We ran GGA-PBEsol on V17S32 (C2/m) and found that its shear modulus μ is 40 GPa and its elastic modulus is 95 GPa.